Computed values

W3MoS2Te6 (space group Pmm2, orthorhombic), neutral point defect S(Mo), supercell size: 48 atoms by r2SCAN+rVV10 → average outward breathing displacement of the defect's nearest neighbours 0.099 Å, largest host-atom relaxation distance 0.208 Å
NbVMoSi2 (space group Cmmm, orthorhombic) by LAK → density of states N(E) averaged over approximately E_F ± 0.4 eV 0.623 states/eV per atom
Ta2NiAl3 (space group R-3m, rhombohedral) by MACE-MPA-0 (machine-learned potential) → volume 14.8 A^3/atom
WCr4Al (space group F-43m, cubic), neutral point defect V(W), 24-atom cell, μ_i = μ_i(pure element) by GGA-PBEsol → formation enthalpy 4.96 eV